Crystal; Space group; Case; Method; Remark; Result; experiment
KLaS₂; R3̄m; -; r²SCAN+SOC; -; hole mass (harmonic mean over directions) 0.849 m_e; -
Ga₅N₄P; I4̄m2; +1% (001) biaxial strain; DFT-r2SCAN; -; "density of states within about 0.2 eV of the Fermi level 0.032 states/eV per atom; energy relative to the unstrained cell 1.689 meV/atom; mean in-plane stress, positive in tension 2.154 GPa"; -
CsTlMnCl₄Br₂; I4̄m2; -; DFT-r2SCAN; -; computed band gap 0.8 eV; -
Al₂CS; P4̄m2; -; DFT-HSE06; -; mean electron mass 0.26 m_e; -
monoclinic benzene (C₆H₆); -; 1 GPa; HSE06+D3; without LO-TO splitting; top optical phonon 3224 cm-1; -
Ir₂InB; Cmcm; +1% [010] uniaxial strain; DFT-r2SCAN; doubtful: the average over energy may be far from the value at the Fermi level itself, and can even change the other way; density of states within about 0.2 eV of the Fermi level 0.292 states/eV per atom; -
Y2Se3; P-3m1; -; GW (G0W0 from PBEsol); -; "computed smallest direct gap 2.519 eV; median energy of the optical transitions 5.426 eV"; -
GaAlSe₃; Cmc2₁; -; rev-vdW-DF2; -; hole mass (harmonic mean over directions) 0.492 m_e; -
TiGaCl₆; R3̄; -; DFT-HSE06; -; computed band gap 0.0 eV; -
NbAl₂Co; I4/mmm; collinear AFM, moments changing sign from one (001) plane to the next; rMS-RPBEl; doubtful: it includes the strain energy of another functional's geometry; energy relative to the ferromagnetic start -60.89 meV per Co atom; -
Ti₂Co₄InAl; P4/mmm; -; MACE-MPA-0 (machine-learned potential); -; "elastic constant C44 86.21 GPa; Poisson's ratio (Hill average) 0.302; longitudinal speed of sound in a polycrystal 5.843 km/s; transverse speed of sound in a polycrystal 3.112 km/s; elastic Debye temperature 438.4 K"; -
ZrNiGa; P6̄2m; -; MACE-MPA-0 (machine-learned potential); -; volume 16 Å³/atom; -
MgTa4InC2; P-6m2; -; PET-OMat-S (machine-learned potential); -; volume 16 Å³/atom; -
Ir₇Pb; Fm3̄m; -; DFT-r2SCAN; -; energy of formation 0.2 eV/atom; -
Ce₂O₂Cl₅; Cmmm; -1.5% (010) biaxial strain; DFT-r2SCAN; -; "longest distance from Cl to its first shell of neighbours 3.501 Å; strain normal to the (010) plane 0.685 %"; -
RbGeBi; P63mc; -; DFT-PBEsol; -; volume 35 Å³/atom; -
Mg5Pd4Pt; P4/mmm; -; DFT-HSE06; doubtful: it includes the strain energy of another functional's geometry; energy of formation -0.9 eV/atom; -
Mn₅Pt₄Au; P4/mmm; -; DFT-PBEsol; not the ground state; net moment 2.1 μB/atom; -
Li₂CdGeSe₃Te; Cm; -; PET-MAD-S 1.6 (machine-learned potential); without LO-TO splitting; top optical phonon 358 cm-1; -
In₃N₂As; I4̄m2; -; DFT-r2SCAN; -; volume 19 Å³/atom; -
Y₄RuNi₃; I4/mmm; I4/mmm chemical order, 42% hetero-pairs; r²SCAN+rVV10; -; energy of formation -0.3 eV/atom; -
C₂H₇N₃O₂; P1̄; 3 GPa; rVV10; -; mean electron mass 2.97 m_e; -
scrutinyite-type SnO₂; -; -; DSH; -; "onset of strong absorption (10 per μm) 5.613 eV; reflectance at 589 nm 9.271 %; refractive index at 589 nm 1.876; extinction coefficient at 589 nm 0.000; refractive index at 193 nm 2.111; extinction coefficient at 193 nm 0.280"; SnO2 (P42/mnm): refractive index 2 (at 589 nm)
URhAl; P-62m; +2.25% uniaxial strain along [0001]; PBEsol+SOC; -; "density of states within about 0.2 eV of the Fermi level 1.680 states/eV per atom; largest spin moment on one atom 1.409 μB; largest orbital moment on one atom, in size 1.466 μB"; unstrained URhAl (ZrNiAl type, P-62m): ordered moment 0.94 μB (for U, polarized neutron diffraction)